First-principles data

Crystal & Case & Theory & Remark & Energy relative to the polar form [meV per 4-atom cell] \\
\hline
an SnS-type monolayer of SnGeSSe (Ge and Se above, Sn and S below) & in a form with the polar displacement along the diagonal, on its own relaxed lattice & r2SCAN+rVV10 & not checked against measurements & 54.39 \\